DFT results

When Hf2InKO6 in P4/mmm, no. 123 is calculated with DFT (PBEsol), the lowest zone-centre optic mode frequency (negative when imaginary) is -239.7 1/cm.
When cubic perovskite CaMoO3 in Pm-3m, no. 221 is calculated with PET-OMAD-S (machine-learned potential), the lowest zone-centre optic mode frequency (negative when imaginary) is -82.23 1/cm.